DFT results

Ba2PbSc4O9 (space group R-3m)
functional: hybrid DFT (HSE06)
remark: doubtful: the cell and its end members may not have kept one structure
energy of mixing from Ba3Sc4O9 and Pb3Sc4O9 in the R-3m structure: 29.54 meV/atom